Computed values

compound  system  method  remark  result
O vacancy with added N near the amorphous HfO$_{2}$/amorphous InGaZn$_{4}$O$_{7}$ interface  1.8 Å into the a-InGaZn$_{4}$O$_{7}$ from interface 1  DFT-HSE06  one site in one model; a metastable level; the glass itself may hold the carrier; includes a wider rearrangement of the stack; this method missed its lab check  Fermi level above the amorphous InGaZn$_{4}$O$_{7}$ VBM at which charge states +3 and +2 have equal formation energy 2.40 eV
CH$_{3}$C adlayer on Al-terminated Al$_{3}$Ta(110)  supercell area of 1.4 nm²  RPBE//rev-vdW-DF2  not checked against measurements; the surface itself rearranges  mean formation energy per adsorbate at 7.2 per nm², against CH$_{4}$(g) and H$_{2}$(g) 3.14 eV; mean formation energy per adsorbate at 12.9 per nm², against CH$_{4}$(g) and H$_{2}$(g) 4.29 eV
wet-etch step in which H$_{3}$PO$_{4}$ in water breaks the In-Sb bond of the InSb cluster model In(OH)$_{2}$(H$_{2}$O)-SbH$_{2}$  3 additional explicit H₂O, etchant at 1 mol L⁻¹, path starting with binding of the new group at the metal center  ωB97M-V/SMD//B3LYP-D4  this method missed its lab check; the metal has fewer neighbors than in many solids, so may react far more easily than its film; the metal may hold too few waters; ωB97M-V's barriers on metals are below measured ones  gas-phase electronic term ΔE‡_gas of the Gibbs energy of activation at 25 °C 163.3 kJ mol⁻¹; continuum solvation contribution to the Gibbs energy of activation at 25 °C -28.1 kJ mol⁻¹; ZPE part of the Gibbs barrier (25 °C) -16.3 kJ mol⁻¹; thermal enthalpy correction to ΔG‡ (excluding ZPE) at 25 °C -1.3 kJ mol⁻¹; −TΔS‡ at 25 °C 3.6 kJ mol⁻¹
amorphous Al2O3 with 7.2 OH per nm²  pyridine adsorbed, 1.11 nm² cell, gas at 10 Pa  transition-state theory on ωB97M-V//r²SCAN+rVV10  not checked against measurements; includes a surface proton's move; one patch of a glass that a learned potential made; the slab has a lower form  log10 of the equilibrium fractional coverage by the intact molecule at 250 °C, ignoring reactions -0.2
HfO$_{2}$ (polar orthorhombic Pca2₁) doped with Al on 6.25% of the cation sublattice and charge-balanced by vacancies on 1.56% of O sites  +2% biaxial strain relative to the polar phase's (001) plane, lowest-energy orientation for this phase, one Hf$_{30}$Al$_{2}$O$_{63}$ SQS cell  r²SCAN+rVV10  -  effective coordination number of Al 5.0; average bond length l$_{av}$ of Al 1.909 Å; effective coordination number of Hf 6.4; average bond length l$_{av}$ of Hf 2.127 Å; effective coordination number of O 3.2; average bond length l$_{av}$ of O 2.111 Å
diamond-cubic Ge  substitutional Cr (Cr$_\text{Ge}$), q = -1, 2S = 3, no scattering by free electrons or holes  PBEsol (partly with r²SCAN force constants) + T-matrix and Boltzmann transport  the same calculation in r2SCAN missed its lab check on dopants that give free carriers; leaves out scattering by the defect's spin or reorientation; from a small supercell, whose images affect the defect strongly; the host's gap nearly or wholly closes in this functional  lattice contribution to the thermal conductivity at 300 K with 1 × 10¹⁷ defects per cm³ 49.3 W/m·K; lattice thermal conductivity κ$_{L}$ (300 K, 1e18 defects/cm³) 46.1 W/m·K; phonon contribution to the thermal conductivity at 300 K with 1 × 10¹⁹ defects per cm³ 36.1 W/m·K; κ$_{L}$ at 300 K with 1 × 10²⁰ defects/cm³ 19.7 W/m·K; lattice thermal conductivity at 300 K for a defect concentration of 1 × 10²¹ cm⁻³ 7.40 W/m·K
gas-phase dissociative electron attachment e⁻ + FeMe2 → FeMe⁻ + CH3  -  PBE0-D3(BJ)//ωB97X-D3(BJ)  not checked against measurements  thermochemical reaction threshold ΔE(0 K) 1.79 eV
amorphous HfO$_{2}$ with 6.7 OH per 100 Å² of surface  pyrrole adsorbed, 1.19 nm² supercell, gas pressure 10 Pa  transition-state theory on rev-vdW-DF2//r²SCAN+rVV10  not checked against measurements; one patch of a glass that a learned potential made  log10 of the equilibrium fractional coverage by the intact molecule at 250 °C, ignoring reactions -6.5